SOGGA gives tetragonal Cu2CdSnTe4 in I-42m, #121 an E_f of -0.13 eV per atom. r2SCAN predicts that rhombohedral AgNi3Cu3Al in R3m, #160 has an E_f of -0.02 eV per atom.